First-principles data

Within HSE06 hybrid DFT, MgY2F8 (C2/m) is found to have an a-axis length of 9.394 Å, a unit-cell parameter b of 7.022 Å, a c-axis length of 4.593 Å, a density ρ of 4.097 g/cm³, an average nearest-neighbor distance of 2.045 Å and a β (conventional cell) of 108.6 °.
A Bi-on-Ta substitution (site 1 of 2) in Ta2TiSiC4 (P3m1) (1 of 8 replaced) was studied in r2SCAN meta-GGA, where its a-axis length equals 3.314 Å, its c-axis length equals 11.16 Å, its average of the 4 shortest interatomic distances from the doping site equals 2.324 Å and its volume change per atom equals 2.562 %.
AgInBi (Immm) was studied in r2SCAN meta-GGA, where its a-axis length equals 4.236 Å, its unit-cell parameter b equals 5.956 Å, its c-axis length equals 11.89 Å, its density ρ equals 9.554 g/cm³, its average nearest-neighbor distance equals 2.913 Å and its minimum atomic pair distance r_min equals 2.884 Å.
Within r2SCAN meta-GGA, a Ba-on-La substitution in NaLaC2O6 (Pmc21) (1 of 4 replaced) is found to have an a-axis length of 5.196 Å, a unit-cell parameter b of 6.544 Å, a c-axis length of 7.317 Å, an average of the 13 shortest interatomic distances from the doping site of 2.871 Å and a volume change per atom of 3.938 %.
Within r2SCAN meta-GGA, MoNbAs3 (C2/m) is found to have an a-axis length of 13.95 Å, a unit-cell parameter b of 3.304 Å, a c-axis length of 10.05 Å, a density ρ of 7.424 g/cm³, an average nearest-neighbor distance of 2.527 Å and a β (conventional cell) of 127.0 °.
As measured, Dy4Ir7Ge6 (Im-3m) has a = 8.322 Å (U4Re7Si6 type). Dy4Ir7Ge6 (Im-3m) was studied in GGA-PBEsol, where its a-axis length equals 8.289 Å.
Sc2HfP2 (P4/mbm) was studied in r2SCAN meta-GGA, where its a-axis length equals 7.003 Å and its c-axis length equals 3.636 Å.
Within r2SCAN meta-GGA, YPdZnGe2 (I-4m2) is found to have an a-axis length of 4.095 Å and a c-axis length of 10.71 Å.
Within r2SCAN meta-GGA, Co substituting for Ir in IrAl3 (P63/mmc) (25% Co) is found to have an a-axis length of 4.239 Å, a c-axis length of 7.687 Å, an average of the 11 shortest interatomic distances from the doping site of 2.614 Å and a volume change per atom of -2.205 %.
O substituting for S in Ag2HgGeS4 (I-42m) (1 in 16) was studied in r2SCAN meta-GGA, where its a-axis length equals 5.593 Å, its c-axis length equals 11.56 Å, its average of the 4 shortest interatomic distances from the doping site equals 2.300 Å and its volume change per atom equals -2.408 %.
WNiP (P-62m) was studied in r2SCAN meta-GGA, where its a-axis length equals 5.790 Å, its c-axis length equals 3.769 Å, its density ρ equals 12.45 g/cm³, its average nearest-neighbor distance equals 2.288 Å and its mean separation ⟨d⟩ between tungsten and its 15 closest neighbors equals 2.761 Å.
Ir substituting for Nb in tetragonal YNbO4 (I41/a) (1 in 8) was studied in r2SCAN meta-GGA, where its a-axis length equals 5.193 Å, its c-axis length equals 10.98 Å, its average of the 4 shortest interatomic distances from the doping site equals 1.877 Å and its volume change per atom equals -0.166 %.
Within r2SCAN meta-GGA, RbK2P (Fm-3m) is found to have an a-axis length of 7.986 Å.
ScTaO4 (scandium orthotantalate) (Pmn21) was studied in r2SCAN meta-GGA, where its a-axis length equals 3.919 Å, its unit-cell parameter b equals 6.332 Å and its c-axis length equals 9.413 Å.
A Li-on-Pt substitution in PtTe (P63/mmc) (1 of 16 replaced) was studied in r2SCAN meta-GGA, where its a-axis length equals 4.231 Å, its c-axis length equals 5.662 Å, its average of the 8 shortest interatomic distances from the doping site equals 2.859 Å and its volume change per atom equals 0.350 %.
Within HSE06 hybrid DFT, Ga5Al2As6Sb (Cm) is found to have an a-axis length of 7.049 Å, a unit-cell parameter b of 4.067 Å and a c-axis length of 23.38 Å.